| Formula | Symmetry | Case | Theory | Remark | Substitution energy [eV] |
|---|---|---|---|---|---|
| chalcopyrite silver indium telluride | - | hafnium-on-silver substitution, site fraction 1/10 | WC | doubtful: it includes the strain energy of another functional's geometry | 1.17 |
| Mg5O8Zn3 | P2/m, #10 | silver-on-magnesium substitution (site 3 of 3), site fraction 1/10 | PET-OMat-S+D3(BJ) (machine-learned potential) | - | 6.54 |
| chalcopyrite magnesium silicon phosphide | I-42d, #122 | niobium-on-silicon substitution, site fraction 1/10 | GAM | - | 1.66 |
| scheelite-type calcium molybdate | - | zinc-on-molybdenum substitution, site fraction 1/4 | HSE | doubtful: it includes the strain energy of another functional's geometry | 10.35 |